First-principles data

At the PBE+D4 level, a rhombohedral Bi(11-20) slab (13.8 Å slab) shows a density of states within about 0.2 eV of the Fermi energy of 0.314 states/eV per atom.
According to DFT-PBEsol, the (100) surface of Nb2VN3 (Pmn21) (7.3 Å film) (remark: doubtful: it includes the strain energy of another functional's geometry) has a surface energy σ of 3.29 J/m^2.
At the HSE06@PBE level, a NaO4Re(001) slab (I41/a, tetragonal) (8.7 Å slab) shows an electron affinity (EA) of 4.02 eV.
At the optB88-vdW level, a 2D sheet of HfSe4Zr (C2/m, monoclinic) (1-layer slab) shows a calculated lowest direct bandgap of 0.568 eV.
According to revPBE, a MgO3Si(001) slab (C2/m, monoclinic) (11.0 Å slab) (remark: doubtful: it includes the strain energy of another functional's geometry) has a surface energy σ of 1.53 J/m^2.
According to DFT-PBE, a neutral H interstitial in ZnSiO3 (C2/m) (30-atom cell, from the pure elements) has a ΔEf of 1.88 eV.
According to PET-OMat-S (machine-learned potential), the (001) surface of Ni2Cu3 (C2/m) (8.0 Å film) has a surface energy σ of 2.39 J/m^2.
At the DFT (LDA) level, Al substituting for Mg (next to 6 Se) in Mg3SSe2 (P-3m1) (16.7% Al) (remark: doubtful) shows a M_tot per cell of 0.001 μB and a largest single-site spin moment (m_max) of 0.000 μB.
At the hybrid DFT (HSE06) level, Al2InN6Sc3 (Cm, monoclinic) shows a calculated VBM–CBM gap of 2.40 eV.
According to DFT (r2SCAN), AlB3P4 (P-43m) (remark: doubtful: it includes the strain energy of another functional's geometry) has an excess enthalpy over a mechanical mixture of F-43m AlP and F-43m BP of 270.4 meV per atom.
According to PBE+D3(BJ), a sheet of WMoS2Se2 (Cm) (2 layers) (remark: doubtful) has a valence band maximum below the vacuum level of 5.13 eV.
According to DFT (LDA), a L10 FeNi(110) slab (P4/mmm, tetragonal) (8.7 Å slab) has a magnetic moment of 1.63 μB per atom.
According to PET-MAD-S 1.6 (machine-learned potential), a neutral Al antisite on the In site (6-fold site) in AlGaIn2O6 (Cm, monoclinic) (30-atom cell, μi = μi(pure element)) has a ΔEf of -3.31 eV.
According to DFT (r2SCAN), cubic CZr has a density of states within about 0.4 eV of the Fermi energy of 0.140 states/eV per atom, a Voigt–Reuss–Hill shear modulus of 171.3 GPa, a modulus of elasticity (Hill average) of 411.9 GPa, a single-crystal elastic constant C11 of 471.0 GPa, a single-crystal elastic constant C12 of 110.7 GPa and a single-crystal elastic constant C44 of 165.6 GPa. When CZr (Fm-3m) is measured, the shear modulus is 162 GPa (298 K), the Young's modulus is 410 GPa (cubic), the C11 is 472 GPa (rock salt, single crystal), the C12 is 98.7 GPa (rock salt, single crystal) and the C44 is 159.3 GPa (rock salt, single crystal).
At the DFT (r2SCAN) level, a CHfSiTi(010) slab (Pmc21, orthorhombic) (14.4 Å slab) shows an electron work function of 4.05 eV.
According to DFT-PBE, an IrO4W(010) slab (Cmmm, orthorhombic) (13.5 Å slab) has a density of states within about 0.2 eV of the Fermi energy of 0.362 states/eV per atom.